DFT results

## aluminum nitride AlN [F-43m, cubic], in tension along [111], other stresses relaxed
DFT (PBEsol) results
remark: not checked against measurements
engineering tensile strain at peak stress: 15 %